With SevenNet-l3i5 (machine-learned potential), we obtain for Ba2SrRuS6 in I4/m a volume of 25.2 Å³/atom.

Calculations on AuBO₂ in C2/c, no. 15 with LDA (remark: doubtful: it relaxed to a cell whose proportions differ from the given one's by over 8%) yield a lowest optical phonon at the zone centre (negative if imaginary) of 81.39 cm⁻¹.